crystal	system	method	remark	result
thermal ALD of RuAl on Al-terminated RuAl(100) from Ru(chd)(CO)3, then Al(C2H5)3	doses: 10 Pa for 2 s then 100 Pa for 10 s, with 5 s purges, chd: 1,3-cyclohexadiene	a mean-field microkinetic model on r²SCAN+rVV10//rev-vdW-DF2 (worse than guessing on published processes)	this model missed its lab check; growth from the precursor alone may be false; the model has no sink for the precursor's carbon, so any that stays limits growth; the cycles deposit an excess of the co-reactant's metal, with solid Al2O3 favoured; the co-reactant alone keeps depositing its own metal	net number of Al atoms deposited per unit area per cycle at 300 °C 4.0 atoms/nm²; net number of Ru atoms deposited per unit area per cycle at 300 °C 0.00 atoms/nm²; net number of Al atoms deposited per unit area per cycle at 400 °C 160 atoms/nm²; net number of Ru atoms deposited per unit area per cycle at 400 °C 0.00 atoms/nm²
thermal ALD of RhAl on Al/Rh-terminated RhAl(110) from RhH(PF3)4, then Al(CH3)2Cl, then H2	doses: 10 Pa for 2 s then 100 Pa for 10 s then 100 Pa for 10 s, with 5 s purges	a mean-field microkinetic model on r²SCAN+rVV10//rev-vdW-DF2 (worse than guessing on published processes)	this model missed its lab check; growth from the precursor alone may be false; no growth of RhAl, with solid C favoured; that may be false, as this functional puts deposition too far uphill; not yet steady	net number of Al atoms deposited per unit area per cycle at 100 °C 0.10 atoms/nm²; net number of Rh atoms deposited per unit area per cycle at 100 °C 0.10 atoms/nm²
Co(acac)3/Al(C2H5)3 thermal ALD process for CoAl on Al/Co-terminated CoAl(110)	doses: 10 Pa for 2 s then 100 Pa for 10 s, with 5 s purges, acac: acetylacetonate	a mean-field microkinetic model on optB88-vdW//rev-vdW-DF2 (worse than guessing on published processes)	this model missed its lab check; the model has no sink for the precursor's carbon, so any that stays limits growth; no growth of CoAl, with solid Al2O3 favoured; that may be false, as this functional puts deposition too far uphill	net number of Al atoms deposited per unit area per cycle at 100 °C 0.00 atoms/nm²; net number of Co atoms deposited per unit area per cycle at 100 °C 0.00 atoms/nm²
thermal ALD of TiAl on Al-terminated γ-TiAl(110) from Ti(CH3)Cl3, then Al(N(CH3)2)3, then H2	doses: 10 Pa for 2 s then 100 Pa for 10 s then 100 Pa for 10 s, with 5 s purges	a mean-field microkinetic model on rev-vdW-DF2 (worse than guessing on published processes)	this model missed its lab check; growth from the precursor alone may be false; the model has no sink for the precursor's carbon, so any that stays limits growth; saturation is unsure, as dense layers rebuild the surface; no growth of TiAl, with solid TiC favoured; that may be false, as this functional puts deposition too far uphill; not yet steady	net number of Al atoms deposited per unit area per cycle at 100 °C 0.00 atoms/nm²; net number of Ti atoms deposited per unit area per cycle at 100 °C 0.031 atoms/nm²